1. monoclinic RbKN4 in C2/m: r2SCAN shortest interatomic distance 1.163 Å
2. rhombohedral Rb2ScAgF6 in R-3, substitutional manganese on the scandium site (MnSc), 1/4 substitution: r2SCAN net magnetic moment of the simulation cell (spin only) 4 μ_B, largest on-site spin moment 3.474 μ_B
3. monoclinic KTiPSe5 in C2/m: HSE06 calculated electronic band gap 1.79 eV
4. monoclinic Ti3Nb3C2N4 in Pm, neutral nitrogen vacancy (VN) (next to 5 Nb and 1 Ti), cell size N_atoms = 24: BLYP density of electronic states g(E) within roughly 0.4 eV on either side of the Fermi level 0.399 states/eV per atom
5. monoclinic NpSeO5 in P21/m, isolated sheet, 1 monolayer: HSE06+D3(BJ) net spin moment 0.14 μB per atom
6. Pb3SnO6 in R-3, (11-20) surface, 8.9 Å film: PBEsol E_vac − E_CBM 4.59 eV
7. LaTa2Ir2 in I4/mmm, Ni substituting for Ir, 10% Ni: r2SCAN a 4.455 Å, lattice constant c 10.62 Å, mean distance between the dopant and its 5 nearest neighbours 2.569 Å, per-atom volume change ΔV/V0 -0.853 %
8. tetragonal ThPd2Ge2 in I4/mmm, (100) surface plane, d_slab = 4.3 Å: r2SCAN electron work function 4.43 eV
9. tetragonal InGa2Al2N5 in I4mm: PBEsol cell volume per atom 9.8 A^3/atom
10. YScO3 in Pnma, Te substituting for Sc, 1 in 8: r2SCAN net magnetic moment of the simulation cell (spin only) 1 μ_B
11. tetragonal RhNi4Cu4 in I4/mmm, (110) surface plane, d_slab = 10.7 Å: HSE06 calculated electronic band gap 0.00 eV
12. Sn4S3Se3Te2 in Pm, P substituting for S (site 3 of 3), 1 in 6: r2SCAN+D3(BJ) substitution energy E_sub 1.37 eV
13. monoclinic W2V2S2Te5Se in Cm: HSE06+D3(BJ) density of electronic states g(E) within roughly 0.4 eV on either side of the Fermi level 0.338 states/eV per atom
14. hexagonal Hf2S in P63/mmc: r2SCAN density of electronic states g(E) within roughly 0.4 eV on either side of the Fermi level 0.423 states/eV per atom
15. YCuSe2 in P3m1, (11-20) surface, 8.1 Å film: r2SCAN E_vac − E_CBM 3.01 eV
16. orthorhombic La3Bi7 in Cmmm, (010) surface plane, d_slab = 13.1 Å: HISS density of electronic states g(E) within roughly 0.2 eV on either side of the Fermi level 0.446 states/eV per atom
17. pyrochlore Ca2Nb2O7, substitutional tin on the niobium site (SnNb), 1/8 substitution: PBEsol substitution energy E_sub 4.89 eV
18. chalcopyrite CdSiAs2: PBEsol cell volume per atom 23.7 A^3/atom
19. tetragonal WPd12Sn3 in P4/mmm, neutral tungsten-on-tin antisite defect (WSn) (site 2 of 2), pure-element reservoirs, 32-atom supercell: PBEsol ΔEf 2.88 eV
20. rhombohedral NbSe2H in R3m: rVV10 G_VRH 30.58 GPa, Young's modulus (Voigt–Reuss–Hill average) 76.86 GPa, stiffness matrix element C11 181.1 GPa, stiffness matrix element C12 55.10 GPa, stiffness matrix element C13 14.01 GPa, stiffness matrix element C33 50.39 GPa
21. EuIn4, slab cut parallel to the (110) plane, ≈9 Å thick, In → Mg substitution at the outermost In sites: HISS (remark: doubtful) density of electronic states g(E) within roughly 0.2 eV on either side of the Fermi level 0.271 states/eV per atom
22. Cr3Si-type V3Pt: PBEsol density of electronic states g(E) within roughly 0.4 eV on either side of the Fermi level 1.226 states/eV per atom
23. K4MgCdSn2 in P-6m2, (11-20) surface, 13.0 Å film: PBEsol surface formation energy 0.37 J m-2
24. tetragonal Rh2Pt in I4/mmm, (100) surface plane, d_slab = 4.1 Å: r2SCAN electron work function 4.69 eV
25. Mg3ZnGa4 in Immm, (100) surface, 6.0 Å film: MACE-MPA-0 (machine-learned potential) surface formation energy 0.54 J m-2
26. orthorhombic ScAu3 in Pmmn, (001) surface plane, d_slab = 5.0 Å: HSE06 (remark: doubtful) density of electronic states g(E) within roughly 0.2 eV on either side of the Fermi level 0.285 states/eV per atom
27. tetragonal HfIr8 in I4/mmm, (110) surface plane, d_slab = 11.6 Å: SevenNet-l3i5 (machine-learned potential) surface formation energy 2.25 J m-2
28. tetragonal GdPd2O4 in I41/a, neutral boron in an interstitial position (B_{i}), cell size N_atoms = 28: PBEsol maximum change in position of a host atom 0.571 Å
29. tetragonal MnFe2Ni3 in P4/mmm, substitutional gold on the nickel site (AuNi) (site 4 of 4), x_Au = 16.7%: PBEsol+DMFT largest long-lived d-shell local moment in the paramagnetic state 3.381 μ_B, max. instantaneous d moment 3.566 μ_B
30. cubic Y3NpSb4 in Pm-3m: r2SCAN net spin moment 0.48 μB per atom
31. Nb2WS4Se2, sheet: LDA density of electronic states g(E) within roughly 0.4 eV on either side of the Fermi level 0.629 states/eV per atom
32. tetragonal ZrPd2Cu in I4/mmm, (100) surface plane, d_slab = 5.9 Å: r2SCAN+rVV10 density of electronic states g(E) within roughly 0.2 eV on either side of the Fermi level 1.054 states/eV per atom